First-principles data

r2SCAN+rVV10 gives the clean (100) surface of cubic TaN after uptake of 5.2 Cl atoms/nm² (0.77 nm² supercell) (remark: from a provisional projection; r2SCAN+rVV10's magnetism here may be an artefact; the starting surface has a lower form) a ⟨ICOHP⟩ of Cl–Ta bonds, added Cl bound to 1 Ta of -5.25 eV and a mean Cl-Ta bond order (ICOBI) for added Cl bonded to 1 Ta of 0.83.